Simulation summary

Task: estimate the DFT-HSE06 result for Mg₃Hg₂STe₃Se [#6] (remark: doubtful: it includes the strain energy of another functional's geometry).
Answer: energy of mixing from Hg2Mg3SSe4 and Hg2Mg3STe4 in the R3m structure -0.957 meV/atom